Calculated properties

Task: estimate the PET-OMat-S (machine-learned potential) result for ZrAuGa (P63mc).
Answer: heat of formation -0.6 eV/atom

Q: What does r2SCAN meta-GGA give for Lu1 Mo1 N3 (Cmcm)?
A: The calculated smallest valence-to-conduction band gap at the same k-point is 1.097 eV.